Calculated properties

r²SCAN run on rhombohedral HgGa4As4S (R3m, No. 160) finished: rms displacement at 298 K (Hg, c) = 0.118 Å, rms displacement at 298 K (Hg, perpendicular to c) = 0.170 Å, rms displacement at 298 K (Ga, c) = 0.097 Å, rms displacement at 298 K (Ga, perpendicular to c) = 0.097 Å, rms displacement at 298 K (As, c) = 0.092 Å, rms displacement at 298 K (As, perpendicular to c) = 0.091 Å
r2SCAN with spin–orbit coupling run on As8Te9 (R-3m), holes (remark: The undoped crystal's own electrons and holes change the coefficient by 10 μV/K or more up to 10¹⁹ per cm³ at 300 K, up to 10²⁰ at 600 K and up to 10²⁰ at 900 K, and the second set's often at heavier doping and lower temperature too. Those values, of which some even have their sign reversed, hang on the overlap, and on giving electrons and holes the same relaxation time. r2SCAN can close a real gap. HSE06 gives these bands no gap) finished: Seebeck coefficient at 900 K (doping 1e+18 per cm³) = -34 μV/K, Seebeck coefficient at 900 K (doping 1e+19 per cm³) = -29 μV/K, Seebeck coefficient at 900 K (doping 1e+20 per cm³) = 24 μV/K
r²SCAN run on hexagonal Cs3NaOs2O9 (P63/mmc, No. 194) finished: quadrupole coupling size (Os) = 338 MHz, highest NQR line (Os) = 169 MHz
r2SCAN with spin–orbit coupling run on trigonal Gd2O2(CN2) (P-3m1, No. 164) finished: orbital moments (spins along a, Gd) = 0.015 μB, orbital moments (spins along [0.50 1 0.83], Gd) = 0.015 μB